Computed values

Q: What does r²SCAN give for HfZrIr2Co2In2 (space group P-4m2) (-0.8% (001) biaxial strain)?
A: The average volume per atom is 16.3 A^3/atom.

Task: estimate the r²SCAN result for CsBrCl2 (cesium dichlorobromide) (space group P63/mmc).
Answer: average volume per atom 51.1 A^3/atom

Q: What does PET-OMat-S (machine-learned potential) give for Pd2NiSn4 (space group R-3m)?
A: The average volume per atom is 20.9 A^3/atom.

Task: estimate the GGA-PBEsol result for B2Sc3N4P (space group I-4m2).
Answer: average volume per atom 11.8 A^3/atom

Q: What does GGA-PBEsol give for CaBi2ZrO6 (space group R3)?
A: The average volume per atom is 14.8 A^3/atom.

Task: estimate the PET-MAD-S 1.6 (machine-learned potential) result for YLuN2 (space group P-3m1) (+2.4% (0001) biaxial strain).
Answer: average volume per atom 14.5 A^3/atom

Q: What does GGA-PBEsol give for Ni4V2Ge5 (space group Ibam)?
A: The average volume per atom is 13.4 A^3/atom.

Task: estimate the PET-OMat-S (machine-learned potential) result for PbCd2STe2 (space group Imm2).
Answer: average volume per atom 36.2 A^3/atom